orthorhombic NiGe2 (Cmce, #64), -1% biaxial strain in the (010) plane / PBEsol / DOS within ~0.4 eV of EF: 0.364 states/eV per atom / mean in-plane stress σ∥ (positive = tensile): -2.424 GPa
Zr6IrBiSb (P-62c) / r²SCAN / DOS within ~0.4 eV of EF: 0.741 states/eV per atom / ΔE relative to the P-6 configuration: 3.496 meV per atom
orthorhombic Pb4BiSbBr2 (Cmmm, #65) / PBEsol / DOS within ~0.4 eV of EF: 0.334 states/eV per atom / ΔE relative to the P2/m configuration: 91.37 meV per atom
La2Cu2O5 (P42/m) / HSE06 / DOS within ~0.4 eV of EF: 0.261 states/eV per atom